{"formula": "gas-phase reaction Cr(CO)5 → Cr(CO)4 + CO", "xc": "ωB97M-V//PBE0-D3(BJ)", "remark": "this method missed its lab check", "bond dissociation enthalpy (BDE) at 298 K [kJ mol⁻¹]": 151.0, "ΔG_rxn at 298 K and 1 bar [kJ mol⁻¹]": 104, "ΔG_rxn at 500 K and 1 bar [kJ mol⁻¹]": 70, "ΔG_rxn at 700 K and 1 bar [kJ mol⁻¹]": 37}
{"formula": "amorphous Al2O3 with 7.2 OH per nm², carrying the product of Mo(cht)(CO)3 → Mo(cht)(CO)2* + CO", "case": "reaction Mo(cht)(CO)2* + H2 → Mo(cht)(CO)(H2)* + CO, 1.11 nm² surface unit cell", "xc": "ωB97M-V//r2SCAN+rVV10", "remark": "not checked against measurements; one patch of a glass that a learned potential made; the slab has a lower form", "reaction energy before product desorption, relative to the separated reactants [eV]": 0.65, "E(separated products) − E(separated reactants) [eV]": 0.90, "reaction energy for desorption of the gaseous product [eV]": 0.26}
{"formula": "homonuclear pair of neutral selenium atoms in isolation", "case": "lowest state found, referenced to the free atoms", "xc": "scalar-relativistic LDA", "remark": "not checked against measurements", "interaction energy ΔE_int at 1.2 Å [eV]": 53.35, "interaction energy ΔE_int at 1.3 Å [eV]": 33.00, "interaction energy ΔE_int at 1.4 Å [eV]": 19.28, "interaction energy ΔE_int at 1.5 Å [eV]": 10.10, "interaction energy ΔE_int at 1.6 Å [eV]": 4.052, "interaction energy ΔE_int at 1.8 Å [eV]": -2.299}
{"formula": "hydroxylated m-ZrO₂(-111), bridging OH coverage 4.5 nm⁻²", "case": "reaction OH* + BuPO3H2 → O2P(OH)Bu* + H2O (BuPO3H2 = butylphosphonic acid), 1.33 nm² surface unit cell", "xc": "rev-vdW-DF2//r2SCAN+rVV10", "remark": "not checked against measurements", "reaction energy before product desorption, relative to the separated reactants [eV]": -2.58, "E(separated products) − E(separated reactants) [eV]": -1.35, "reaction energy for desorption of the gaseous product [eV]": 1.22}
{"formula": "gaseous BrCl⁺", "case": "doublet, cation of: bromine monochloride", "xc": "ωB97X-D3(BJ)", "vibrational zero-point energy [eV]": 0.034, "harm. freq. [cm-1]": 551}
{"formula": "isolated Mo adatom on clean Ta-terminated θ-TaN(0001)", "xc": "rev-vdW-DF2", "remark": "the same calculation in r2SCAN+rVV10 missed its lab check on barriers", "hopping diffusion barrier E_hop along the lowest-barrier direction [eV]": 0.281}
{"formula": "amorphous In-Ga-Zn-O (In:Ga:Zn = 3:1:2)", "case": "O atom (neighbours Ga at 1.90 Å (which has 5 O), In at 2.04 Å (5 O), In at 2.20 Å (6 O)), defect-free, melt-quenched sample 2", "xc": "r2SCAN ΔSCF", "remark": "not checked against measurements; a learned potential made the glass", "ΔE_B(O 1s) with respect to the pristine-film O average [eV]": -0.19}
{"formula": "anatase TiO2 with 2 Y for Ti and 1 O vacancy in 12 formula units", "case": "lowest arrangement found, stress-free, space group P1, the ideal anatase cell's axes a ≤ b", "xc": "r2SCAN+rVV10", "remark": "not checked against measurements; includes local shifts around the defects", "average a-axis polar displacement of titanium atoms [Å]": 0.012, "avg. Ti polar shift ∥ b [Å]": 0.017, "mean polar off-centring of titanium along the c axis [Å]": 0.006}
{"formula": "P21/c ZrO₂ with 6.25% of the cations replaced by Lu and 6.25% by Nb", "case": "relaxed lattice parameters and positions (zero stress), one Zr₂₈Lu₂Nb₂O₆₄ SQS, no configurational averaging", "xc": "r2SCAN", "remark": "not checked against measurements", "min(a_pc, b_pc, c_pc) [Å]": 5.151, "intermediate edge length of the pseudocubic cell [Å]": 5.224, "longest pseudocubic lattice parameter [Å]": 5.330}
{"formula": "alpha-quartz SiO2", "sg": "P3221", "case": "Mg on Si's site next to a vacancy of O, charge -1, spin 1/2, about C1 symmetry, nucleus: Mg with 3 O at 1.82 to 1.85 Å, part of the defect, 3.22 Å from the atom with the most spin", "xc": "DD-PBE0 on HSE06 geometries", "²⁵Mg nuclear quadrupole coupling constant [MHz]": 31.7, "Voronoi spin population of the atom [electrons]": 0.085}
{"formula": "amorphous In-Ga oxide (In:Ga = 2:1)", "case": "O atom (bonded to 2 In and 1 Ga at 1.84 to 2.21 Å), defect-free, quenched sample 2", "xc": "r2SCAN with semicore states", "remark": "such values missed their lab check; a learned potential made the glass", "¹⁷O quadrupole coupling constant (C_Q) [MHz]": 6.08}
{"formula": "polar orthorhombic (Pca21) HfO2 with Ni on 9.38% of the cation sites and compensating vacancies on 4.69% of the O sites", "case": "stress-free, one quasi-random Hf29Ni3O61 cell, single domain, axis 1 the long one and 3 along the polarization as counted from fluorite", "xc": "r2SCAN", "remark": "not checked against measurements", "second-order elastic constant C44 [GPa]": 69, "second-order elastic constant C55 [GPa]": 71, "second-order elastic constant C66 [GPa]": 93}
{"formula": "copper (Cu)", "sg": "Fm-3m", "case": "Cu-site P at the (111) ISF", "xc": "r2SCAN", "Q_Bader(P), site nearest the fault plane [e]": -0.58, "nearest-neighbour distance of P at the site closest to the fault plane [Å]": 2.521, "Bader charge of P far from the fault [e]": -0.57, "shortest bond length of P in the bulk-like region away from the fault [Å]": 2.528, "ΔV_rel at a site remote from the fault plane [Å3]": 1.3}
{"formula": "uncovered (110) face of tungsten", "case": "surface W atom (bonded to H and 10 W, and to C of the adsorbate; level with the adsorbate-free surface's top heavy atom; one of 3 alike) beside reacted Ti(NMe2)4 (split into C8H23N4Ti (on W) and H (on W)), adsorbate coverage of 0.88 per nm²", "xc": "PBEsol ΔSCF on r2SCAN+rVV10 geometries", "remark": "its lab check passed, but had no case like this; other products may be lower", "W 4f7/2 core-level binding energy relative to E_F (calibrated against one experimental peak) [eV]": 31.20, "W 4f7/2 core-level shift with respect to the substrate line [eV]": -0.19}
{"formula": "elementary step cyclo[C(CH₂CH₃)CH₂CH₂CH₂CH]* → cyclo[C(CH₂CH₃)CH₂CH₂CHCH]* + H* on the Ir(211) surface", "xc": "RPBE//rev-vdW-DF2", "remark": "not checked against measurements", "reaction energy at infinite separation of the adsorbed species [eV]": -0.59}
{"formula": "elementary step (CH₃)₂NNH₂* + O* → CH₃N(CH₂)NH₂* + OH* on Mo(110)", "xc": "r2SCAN+rVV10//rev-vdW-DF2", "remark": "the same calculation in rev-vdW-DF2 missed its lab check", "transition-state energy relative to the separately adsorbed reactants [eV]": 1.34}
{"formula": "β-Si3N4(0001) with 6.0 OH and 6.0 NH per nm²", "case": "reaction O-H* + Ru(cymene)(chd) → O-Ru(cymene)(chd·H)* (Ru(cymene)(chd) = (1,3-cyclohexadiene)(p-cymene)ruthenium), 1.50 nm² cell, gas at 10 Pa", "xc": "transition-state theory on rev-vdW-DF2//r2SCAN+rVV10", "remark": "this method missed its lab check on sticking probabilities; a lower path may exist; the product can fall back, so it assumes a further step that takes 1 s; the slab has a lower form", "log10(r_net / s⁻¹) per site at 150 °C, competing reactions neglected": -15.0, "log10(r_net / s⁻¹) per site at 250 °C, competing reactions neglected": -15.3, "log10(r_net / s⁻¹) per site at 350 °C, competing reactions neglected": -15.4, "log10(r_net / s⁻¹) per site at 450 °C, competing reactions neglected": -15.6}
{"formula": "one zirconium atom on a suspended hexagonal BN single layer with one boron monovacancy", "xc": "r2SCAN+rVV10", "remark": "not checked against measurements; leaving the opening costs more", "through-sheet diffusion barrier from where the atom lands [eV]": 2.15}
{"formula": "[Si(H₃SiO₄)₂(OH)₂] in aqueous solution", "case": "tetrahedral, singlet, ligand bound by 2 O, protonated at O ×6; ligand, in any protonation state: silicate", "xc": "ωB97M-V/SMD//B3LYP-D4 with 12 explicit outer waters", "total intrinsic atomic orbital (IAO) charge on the outer waters [e]": 0.33}
{"formula": "H-covered GaN(0001)", "case": "reaction GeH4(g) + H* → GeH3* + H2(g) (exchange with a surface group; the molecule's H atom bonds to the surface group's H atom, and the rest of the molecule stays on the surface) at a surface Ga atom, H on three top atoms in four, 1.05 nm² cell", "xc": "transition-state theory on ωB97M-V//r2SCAN+rVV10", "remark": "not checked against measurements", "log10 of the reaction rate per free site in s⁻¹ from the gas at 1 Torr and 700 °C": -1.0, "log10 of the reaction rate per free site in s⁻¹ from the gas at 1 Torr and 900 °C": -0.1, "log10 of the reaction rate per free site in s⁻¹ from the gas at 1 Torr and 1100 °C": 0.6, "base-10 logarithm of the rate constant (s⁻¹) at 700 °C, with the adsorbed state as the initial state": 4.7, "base-10 logarithm of the rate constant (s⁻¹) at 900 °C, with the adsorbed state as the initial state": 6.0, "base-10 logarithm of the rate constant (s⁻¹) at 1100 °C, with the adsorbed state as the initial state": 6.9}
{"formula": "amorphous In-Ga-Zn oxide (In:Ga:Zn = 5:1:3)", "case": "O atom (bonded to 2 In and 2 Zn; to 1 In and 2 Zn without the defect; 3.45 Å from the defect) at an O vacancy (charge +2; the missing O was bonded to 1 Ga and 2 Zn; nearest metals Zn at 2.4 Å, Ga at 2.5 Å, Zn at 2.7 Å, Zn at 3.0 Å and Zn at 3.4 Å)", "xc": "r2SCAN", "remark": "not checked against measurements; a learned potential made the glass; includes a lasting rearrangement of the glass; without the cell's charged background, about 0.2 eV higher per unit of positive charge; with the core hole its sign may differ", "initial-state chemical shift of the O 1s binding energy from its mean in the defect-free film [eV]": -0.50, "initial-state oxygen 1s core-electron binding energy minus that of the same atom without the defect [eV]": 0.08}
{"formula": "one Cu atom on free-standing pristine monolayer 1H-WSe2, at 2% biaxial tension", "xc": "r2SCAN+rVV10", "remark": "this method missed its lab check", "−ΔE_ads at the most stable site, relative to the free atom [eV]": 1.37, "E_TS − E_free atom for penetration through the sheet [eV]": 0.09, "energy change on moving one Cu atom from the bulk to its most stable site [eV]": 2.77, "energy relative to bulk Cu at the transition state for passing through [eV]": 4.23}
{"formula": "the reaction SiH3SiH2* → SiH3* + SiH2* on Si-terminated NbSi2(10-12)", "xc": "RPBE//rev-vdW-DF2", "remark": "not checked against measurements", "reaction energy at infinite separation of the adsorbed species [eV]": -0.38}
{"formula": "splitting of chemisorbed WO₂Cl₂ into adsorbed WOCl₂ and an oxygen adatom on Si-terminated WSi₂(112) with the tetragonal structure", "xc": "harmonic transition-state theory on optB88-vdW//rev-vdW-DF2", "remark": "the same calculation in rev-vdW-DF2 missed its lab check on barriers; an earlier saddle may be higher; it probably has a faster way to split", "log10 k_fwd (s⁻¹) at 200 °C": 2.0, "log10 k_fwd (s⁻¹) at 300 °C": 3.9, "log10 k_fwd (s⁻¹) at 400 °C": 5.2, "log₁₀ of the surface reaction probability per collision from the gas phase at 300 °C": 0.0}